YRh<sub>2</sub>As<sub>2</sub>(100) (space group P4/nmm), thickness t = 8.3 Å / MS1 / N(E) within ~0.2 eV of E<sub>F</sub>: 0.468 states/eV per atom
ScPt<sub>3</sub>Ga<sub>3</sub>(0001) (space group R-3), thickness t = 11.7 Å / r²SCAN+rVV10 / N(E) within ~0.2 eV of E<sub>F</sub>: 0.265 states/eV per atom
Ba<sub>2</sub>Ca<sub>3</sub>Ag<sub>2</sub>(110) (space group C2/m), thickness t = 8.4 Å / DFT-r2SCAN / N(E) within ~0.2 eV of E<sub>F</sub>: 0.964 states/eV per atom
CaFeNiAs<sub>2</sub>, (100) thin film, thickness ~8 Å, Bi replacing the outermost As atoms / DFT-r2SCAN / N(E) within ~0.2 eV of E<sub>F</sub>: 0.396 states/eV per atom / spin polarization P close to the Fermi level: -10.00 % / largest on-site spin moment: 2.831 μ_B
RuIr3 (space group R-3m), (11-20) surface, 12.1 Å film / DFT-r2SCAN / N(E) within ~0.2 eV of E<sub>F</sub>: 1.186 states/eV per atom
Ir<sub>5</sub>Co(10-10) (space group P-62m), thickness t = 8.1 Å / DFT-PBEsol (remark: not the ground state) / N(E) within ~0.2 eV of E<sub>F</sub>: 1.399 states/eV per atom / spin polarization P close to the Fermi level: -10.54 % / largest on-site spin moment: 1.350 μ_B
Au<sub>2</sub>Al(010) (space group Cmc2<sub>1</sub>), thickness t = 8.8 Å / AM05 / N(E) within ~0.2 eV of E<sub>F</sub>: 0.314 states/eV per atom
YZn2Sn2 (space group Cmcm) / optPBE-vdW (remark: doubtful) / N(E) within ~0.2 eV of E<sub>F</sub>: 0.248 states/eV per atom
Ta<sub>2</sub>NbW<sub>2</sub>Mo<sub>4</sub>(100) (space group C2/m), thickness t = 12.8 Å / DFT-r2SCAN / N(E) within ~0.2 eV of E<sub>F</sub>: 0.705 states/eV per atom
WPd<sub>3</sub>(100) (space group I4/mmm), thickness t = 5.8 Å / DFT-PBEsol / N(E) within ~0.2 eV of E<sub>F</sub>: 1.113 states/eV per atom
GdAgSi(10-10) (space group P-62m), thickness t = 12.1 Å / HSEsol / N(E) within ~0.2 eV of E<sub>F</sub>: 0.161 states/eV per atom / spin polarization P close to the Fermi level: 57.59 % / largest on-site spin moment: 7.104 μ_B
LaZnGa<sub>3</sub>(001) (space group P2<sub>1</sub>/m), thickness t = 5.7 Å / DFT-HSE06 / N(E) within ~0.2 eV of E<sub>F</sub>: 0.259 states/eV per atom
ErCuGe (space group P6<sub>3</sub>mc) / DFT-r2SCAN / N(E) within ~0.2 eV of E<sub>F</sub>: 1.866 states/eV per atom / spin polarization P close to the Fermi level: -92.72 % / largest on-site spin moment: 2.823 μ_B
SrMgAg<sub>2</sub>Zn<sub>2</sub>(11-20) (space group P-3m1), thickness t = 6.8 Å / DFT-PBEsol (remark: doubtful) / N(E) within ~0.2 eV of E<sub>F</sub>: 0.579 states/eV per atom
MgSc<sub>5</sub>Ni<sub>4</sub> (space group P4/mmm) / DFT (LDA) / N(E) within ~0.2 eV of E<sub>F</sub>: 0.753 states/eV per atom
Hf2AlN MAX phase (space group P63/mmc), (10-10) surface, 13.7 Å film / r²SCAN+SOC / N(E) within ~0.2 eV of E<sub>F</sub>: 0.525 states/eV per atom
Pt<sub>3</sub>TeSe<sub>5</sub> (space group R3) / HSE06+D3(BJ) / N(E) within ~0.2 eV of E<sub>F</sub>: 0.118 states/eV per atom
Y<sub>3</sub>PSe<sub>2</sub>(10-10) (space group P-3m1), thickness t = 13.8 Å / rev-vdW-DF2 / N(E) within ~0.2 eV of E<sub>F</sub>: 0.441 states/eV per atom
Hf2InN (space group R3m), (11-20) surface, 9.6 Å film / DFT-HSE06 / N(E) within ~0.2 eV of E<sub>F</sub>: 0.381 states/eV per atom
LiZrSe<sub>2</sub>, (11-20) thin film, roughly 11 angstroms thick / DFT-r2SCAN / N(E) within ~0.2 eV of E<sub>F</sub>: 0.312 states/eV per atom
YRhSb (space group F-43m) / AM05 / N(E) within ~0.2 eV of E<sub>F</sub>: 1.049 states/eV per atom / mean Fermi speed: 3.263 10⁵ m/s
WNi3Zn2 (space group P4/mmm), (110) surface, 5.6 Å film / vdW-DF-cx / N(E) within ~0.2 eV of E<sub>F</sub>: 0.704 states/eV per atom
PdNiIn<sub>3</sub>(11-20) (space group P-3m1), thickness t = 4.4 Å / DFT-HSE06 (remark: doubtful) / N(E) within ~0.2 eV of E<sub>F</sub>: 0.377 states/eV per atom
Y4RuNi3 (space group P4/mmm), (110) surface, 9.5 Å film / DFT-r2SCAN / N(E) within ~0.2 eV of E<sub>F</sub>: 0.683 states/eV per atom
Cs<sub>2</sub>BiF<sub>6</sub>(10-10) (space group P-3m1), thickness t = 22.4 Å / DFT-PBEsol (remark: doubtful: the average over energy may be far from the value at the Fermi level itself, and can even change the other way) / N(E) within ~0.2 eV of E<sub>F</sub>: 0.560 states/eV per atom
AgCu(100) (space group P4/nmm), thickness t = 5.7 Å / DFT-r2SCAN / N(E) within ~0.2 eV of E<sub>F</sub>: 0.308 states/eV per atom
AuSn<sub>4</sub> (space group I4<sub>1</sub>/a) / DFT-r2SCAN / N(E) within ~0.2 eV of E<sub>F</sub>: 0.478 states/eV per atom
TiCrAlC(11-20) (space group P-6m2), thickness t = 7.3 Å / DFT-HSE06 / N(E) within ~0.2 eV of E<sub>F</sub>: 0.262 states/eV per atom / spin polarization P close to the Fermi level: -31.44 % / largest on-site spin moment: 2.857 μ_B
HfTaGe(101) (space group P4/nmm), thickness t = 10.2 Å / rev-vdW-DF2 / N(E) within ~0.2 eV of E<sub>F</sub>: 0.845 states/eV per atom
Au6Ag2Ge (space group Cmmm), (010) surface, 21.1 Å film / r²SCAN+SOC / N(E) within ~0.2 eV of E<sub>F</sub>: 0.363 states/eV per atom
Mg<sub>5</sub>Rh<sub>6</sub>Cu(001) (space group Immm), thickness t = 19.4 Å / HSE12 / N(E) within ~0.2 eV of E<sub>F</sub>: 0.452 states/eV per atom
MgRh2Zn2, (100) film, about 14 Å thick (on the ordered crystal's own axes), with In for the outermost Zn / DFT-HSE06 / N(E) within ~0.2 eV of E<sub>F</sub>: 0.264 states/eV per atom